First-principles data

- Sr4As2ClBr (space group P1): PBEsol (remark: doubtful: it relaxed to a cell whose proportions differ from the given one's by over 8%) average volume per atom 31 Å³/atom
- Rb$_{3}$SeO$_{4}$F (space group I4/mcm): HSE06 average volume per atom 20 Å³/atom
- Zr$_{4}$TiHfSi$_{4}$ (space group P4/m), (001) in-plane biaxial strain of +1%: PBEsol average volume per atom 18 Å³/atom
- Y3RuTl3Ge2 (space group P-62m): PBEsol average volume per atom 22 Å³/atom
- Pb$_{2}$FeMn (space group P4/mmm): PBEsol average volume per atom 19 Å³/atom
- Pd$_{2}$UGe$_{2}$ (space group I4/mmm): LDA average volume per atom 17 Å³/atom
- AlGaPAs (space group Pmm2), (001) in-plane biaxial strain of -3%: LDA average volume per atom 21 Å³/atom
- Sn$_{4}$S$_{3}$Te (space group Cmmm): PBEsol average volume per atom 25 Å³/atom
- AlGa$_{4}$P$_{5}$ (space group R3m): r2SCAN average volume per atom 20 Å³/atom
- Lu$_{4}$NO$_{3}$ (space group Pm$\bar{3}$m): r2SCAN average volume per atom 13 Å³/atom
- AlCo$_{8}$Nb$_{2}$Ta (space group R3m), -0.5% axial strain in the [0001] direction: PBEsol average volume per atom 12 Å³/atom
- Bi$_{2}$MgO$_{6}$ (space group P4$_{2}$/mnm): SevenNet-l3i5 (machine-learned potential) average volume per atom 13 Å³/atom
- Zr3TiO8 (space group I-42m), +1.6% biaxial strain in the (001) plane: PBEsol average volume per atom 11 Å³/atom
- C$_{13}$H$_{10}$N$_{4}$S$_{5}$ (space group C2), under 2 GPa: rVV10 average volume per atom 11 Å³/atom
- GeTe$_{2}$ (space group I$\bar{4}$2d): SOGGA average volume per atom 30 Å³/atom
- AlGaCo$_{2}$Ir$_{2}$Hf$_{2}$ (space group P$\bar{4}$m2), (001) in-plane biaxial strain of -1.6%: MACE-MPA-0 (machine-learned potential) average volume per atom 15 Å³/atom